Calculated properties

HISS run on O vacancy with added NH near the a-SiO2/a-InGaZnO4 interface, 6.4 Å into the amorphous InGaZnO4 from interface 1 (remark: one site in one model; a nearby site is lower; a lower state of another sort isn't counted; a lower structure may be missing; the passivant doesn't stay bonded at the defect; includes a wider rearrangement of the stack; an unsure charge correction; not checked against measurements) finished: reaction energy of passivation referenced to N2 and H2 molecules (exothermic < 0), Fermi level at amorphous InGaZnO4 mid-gap = -0.80 eV, E_pass for NH3 passivation with H2 evolution, negative if exothermic, EF = midgap of amorphous InGaZnO4 = 0.43 eV